First-principles data

wurtzite gallium mononitride (P6₃mc, #186), antisite N on the Ga sublattice (N_{Ga}), lowest formation energy configuration for each q
functional: DD-r²SCAN
remark: not checked against measurements
lowest diagonal component of the elastic dipole tensor in its principal axes, for charge state +1 and a Fermi level at the valence band edge (positive if it swells the crystal): -15.2 eV
intermediate principal component of the defect elastic dipole in charge state +1, Fermi energy at the valence-band maximum, positive for a defect that expands the host: -15.2 eV
elastic dipole tensor, max. principal value (q = +1, E_F at VBM, > 0 for expansion): 0.2 eV

diamond cubic elemental silicon, complex formed by a substitutional In dopant and a substitutional Ga dopant (In_{Si}–Ga_{Si}), lowest formation energy configuration for each q
functional: DD-r²SCAN
P_min (q = 0), lowest principal value of the elastic dipole tensor P_ij (P > 0 for expansion): 0.2 eV
second-largest principal component of the elastic dipole tensor for charge state 0 (positive if the defect expands the lattice): 14.0 eV
largest eigenvalue of the defect force-dipole tensor at charge 0 (positive when the defect expands the lattice): 14.0 eV

monoclinic gallium sesquioxide, complex formed by a N atom occupying an O lattice site and a Cl atom occupying an O lattice site (N_{O}–Cl_{O}), lowest formation energy configuration for each q
functional: HSE06 hybrid DFT
remark: the supercell may bias an open shell's anisotropy; not checked against measurements
lowest diagonal component of the elastic dipole tensor in its principal axes, for charge state +1 and a Fermi level at the valence band edge (positive if it swells the crystal): 11.2 eV
intermediate principal component of the defect elastic dipole in charge state +1, Fermi energy at the valence-band maximum, positive for a defect that expands the host: 15.0 eV
elastic dipole tensor, max. principal value (q = +1, E_F at VBM, > 0 for expansion): 15.4 eV

α-Al2O3 (R-3c), Cu on Al's site, in its lowest form at each charge
functional: r2SCAN meta-GGA
remark: not checked against measurements
lowest diagonal component of the elastic dipole tensor in its principal axes, for charge state -2 and a Fermi level at the valence band edge (positive if it swells the crystal): 1.8 eV
intermediate principal component of the defect elastic dipole in charge state -2, Fermi energy at the valence-band maximum, positive for a defect that expands the host: 21.7 eV
elastic dipole tensor, max. principal value (q = -2, E_F at VBM, > 0 for expansion): 21.7 eV

α-quartz SiO2 (P3221), interstitial Hf, in the lowest form on its migration path
functional: DFT (PBEsol)
remark: depends on the cell's size; a rival form or path lies close; not checked against measurements
lowest diagonal component of the elastic dipole tensor in its principal axes, for charge state +4 and a Fermi level at the valence band edge (positive if it swells the crystal): -12.1 eV
intermediate principal component of the defect elastic dipole in charge state +4, Fermi energy at the valence-band maximum, positive for a defect that expands the host: -3.6 eV
elastic dipole tensor, max. principal value (q = +4, E_F at VBM, > 0 for expansion): -0.5 eV

cubic diamond (carbon), substitutional Se dopant (Se_{C}), lowest formation energy configuration for each q
functional: r2SCAN meta-GGA
P_min (q = 0), lowest principal value of the elastic dipole tensor P_ij (P > 0 for expansion): 14.3 eV
second-largest principal component of the elastic dipole tensor for charge state 0 (positive if the defect expands the lattice): 49.1 eV
largest eigenvalue of the defect force-dipole tensor at charge 0 (positive when the defect expands the lattice): 49.1 eV

HfO2 (Pca21), interstitial Sn, in the lowest form on its migration path
functional: DFT (PBEsol)
remark: depends on the cell's size; not checked against measurements
lowest diagonal component of the elastic dipole tensor in its principal axes, for charge state +4 and a Fermi level at the valence band edge (positive if it swells the crystal): 26.2 eV
intermediate principal component of the defect elastic dipole in charge state +4, Fermi energy at the valence-band maximum, positive for a defect that expands the host: 34.1 eV
elastic dipole tensor, max. principal value (q = +4, E_F at VBM, > 0 for expansion): 54.3 eV

monoclinic zirconium(IV) oxide (P2₁/c, #14), complex formed by an O vacancy and an Al atom occupying a Zr lattice site (V_{O}–Al_{Zr}), lowest formation energy configuration for each q
functional: DD-r²SCAN
remark: the supercell may bias an open shell's anisotropy; a doubtful electronic state; not checked against measurements
P_min (q = 0), lowest principal value of the elastic dipole tensor P_ij (P > 0 for expansion): -11.3 eV
second-largest principal component of the elastic dipole tensor for charge state 0 (positive if the defect expands the lattice): -5.4 eV
largest eigenvalue of the defect force-dipole tensor at charge 0 (positive when the defect expands the lattice): 1.1 eV

ordered Hf₀.₅Zr₀.₅O₂ (Pc, #7), complex formed by a Ga atom occupying a Hf lattice site and a F atom occupying an O lattice site (Ga_{Hf}–F_{O}), atomically ordered alloy, global-minimum geometry for each charge state q
functional: HSE06 hybrid DFT
remark: not checked against measurements
P_min (q = 0), lowest principal value of the elastic dipole tensor P_ij (P > 0 for expansion): -5.2 eV
second-largest principal component of the elastic dipole tensor for charge state 0 (positive if the defect expands the lattice): -2.5 eV
largest eigenvalue of the defect force-dipole tensor at charge 0 (positive when the defect expands the lattice): 4.8 eV

InGaZnO₄ (indium gallium zinc oxide) (P2/m, #10), complex formed by a Li atom occupying a Zn lattice site and an Al atom occupying a Zn lattice site (Li_{Zn}–Al_{Zn}), cation-ordered cell, minimum-energy defect configuration for every charge state
functional: HSE06 hybrid DFT
remark: not checked against measurements
P_min (q = 0), lowest principal value of the elastic dipole tensor P_ij (P > 0 for expansion): -10.2 eV
second-largest principal component of the elastic dipole tensor for charge state 0 (positive if the defect expands the lattice): -8.7 eV
largest eigenvalue of the defect force-dipole tensor at charge 0 (positive when the defect expands the lattice): -7.8 eV

beta-trisilicon tetranitride, Ar interstitial (Arᵢ), most stable configuration on the diffusion path
functional: DFT (PBEsol)
remark: not checked against measurements
P_min (q = 0), lowest principal value of the elastic dipole tensor P_ij (P > 0 for expansion): -0.6 eV
second-largest principal component of the elastic dipole tensor for charge state 0 (positive if the defect expands the lattice): 10.7 eV
largest eigenvalue of the defect force-dipole tensor at charge 0 (positive when the defect expands the lattice): 10.7 eV

4H-carborundum, complex formed by a C vacancy and an As atom occupying a Si lattice site (V_{C}–As_{Si}), lowest formation energy configuration for each q
functional: HSE06 hybrid DFT
remark: not checked against measurements
lowest diagonal component of the elastic dipole tensor in its principal axes, for charge state -1 and a Fermi level at the valence band edge (positive if it swells the crystal): -16.4 eV
intermediate principal component of the defect elastic dipole in charge state -1, Fermi energy at the valence-band maximum, positive for a defect that expands the host: 7.7 eV
elastic dipole tensor, max. principal value (q = -1, E_F at VBM, > 0 for expansion): 13.1 eV

α-Ti (P63/mmc), Ru on Ti's site next to a vacancy of Ti, in the lowest form on its migration path
functional: RPBE
remark: a rival form or path lies close; the same calculation in PBEsol missed its lab check
lowest eigenvalue of the elastic dipole tensor (positive for lattice expansion): -15.7 eV
intermediate eigenvalue of the elastic dipole tensor (positive for lattice expansion): -11.0 eV
largest eigenvalue of the defect force-dipole tensor (positive when the defect expands the lattice): 1.4 eV

MnP-type nickel monosilicide, antisite Si on the Ni sublattice (Si_{Ni})
functional: DFT (PBEsol)
remark: not checked against measurements
lowest eigenvalue of the elastic dipole tensor (positive for lattice expansion): 3.7 eV
intermediate eigenvalue of the elastic dipole tensor (positive for lattice expansion): 6.5 eV
largest eigenvalue of the defect force-dipole tensor (positive when the defect expands the lattice): 10.5 eV

alpha-quartz germanium(IV) oxide, H interstitial (Hᵢ), lowest formation energy configuration for each q
functional: r2SCAN meta-GGA
remark: not checked against measurements
lowest diagonal component of the elastic dipole tensor in its principal axes, for charge state +1 and a Fermi level at the valence band edge (positive if it swells the crystal): -2.1 eV
intermediate principal component of the defect elastic dipole in charge state +1, Fermi energy at the valence-band maximum, positive for a defect that expands the host: 0.4 eV
elastic dipole tensor, max. principal value (q = +1, E_F at VBM, > 0 for expansion): 2.0 eV

wurtzite aluminium nitride (P6₃mc, #186), Sb atom occupying a N lattice site (Sb_{N}), lowest formation energy configuration for each q
functional: DD-r²SCAN
remark: not checked against measurements
lowest diagonal component of the elastic dipole tensor in its principal axes, for charge state +2 and a Fermi level at the valence band edge (positive if it swells the crystal): 21.2 eV
intermediate principal component of the defect elastic dipole in charge state +2, Fermi energy at the valence-band maximum, positive for a defect that expands the host: 28.7 eV
elastic dipole tensor, max. principal value (q = +2, E_F at VBM, > 0 for expansion): 35.9 eV

diamond-cubic germanium (Fd3̄m, #227), complex formed by a F interstitial and a substitutional As dopant (Fᵢ–As_{Ge}), lowest formation energy configuration for each q
functional: DD-r²SCAN
P_min (q = 0), lowest principal value of the elastic dipole tensor P_ij (P > 0 for expansion): 4.0 eV
second-largest principal component of the elastic dipole tensor for charge state 0 (positive if the defect expands the lattice): 4.0 eV
largest eigenvalue of the defect force-dipole tensor at charge 0 (positive when the defect expands the lattice): 4.9 eV

bixbyite diindium trioxide (Ia3̄, #206), vanadium atom occupying an In lattice site, lowest formation energy configuration for each q
functional: r2SCAN meta-GGA
remark: the supercell may bias an open shell's anisotropy; not checked against measurements
P_min (q = 0), lowest principal value of the elastic dipole tensor P_ij (P > 0 for expansion): -7.6 eV
second-largest principal component of the elastic dipole tensor for charge state 0 (positive if the defect expands the lattice): -7.5 eV
largest eigenvalue of the defect force-dipole tensor at charge 0 (positive when the defect expands the lattice): -7.3 eV

rock-salt magnesium monoxide, Tc atom occupying a Mg lattice site (Tc_{Mg}), lowest formation energy configuration for each q
functional: r2SCAN meta-GGA
remark: the supercell may bias an open shell's anisotropy; not checked against measurements
lowest diagonal component of the elastic dipole tensor in its principal axes, for charge state +1 and a Fermi level at the valence band edge (positive if it swells the crystal): 2.2 eV
intermediate principal component of the defect elastic dipole in charge state +1, Fermi energy at the valence-band maximum, positive for a defect that expands the host: 4.0 eV
elastic dipole tensor, max. principal value (q = +1, E_F at VBM, > 0 for expansion): 4.0 eV

θ-tantalum(III) nitride, Re atom occupying a Ta lattice site (Re_{Ta})
functional: r2SCAN meta-GGA
remark: not checked against measurements
lowest eigenvalue of the elastic dipole tensor (positive for lattice expansion): -6.2 eV
intermediate eigenvalue of the elastic dipole tensor (positive for lattice expansion): -4.4 eV
largest eigenvalue of the defect force-dipole tensor (positive when the defect expands the lattice): -4.4 eV

zinc-blende indium monophosphide (F4̄3m, #216), complex formed by an In vacancy and a Ga atom occupying an In lattice site (V_{In}–Ga_{In}), most stable configuration on the diffusion path
functional: DFT (PBEsol)
remark: the same calculation in r2SCAN missed its lab check
lowest diagonal component of the elastic dipole tensor in its principal axes, for charge state -3 and a Fermi level at the valence band edge (positive if it swells the crystal): -16.2 eV
intermediate principal component of the defect elastic dipole in charge state -3, Fermi energy at the valence-band maximum, positive for a defect that expands the host: -15.8 eV
elastic dipole tensor, max. principal value (q = -3, E_F at VBM, > 0 for expansion): -14.7 eV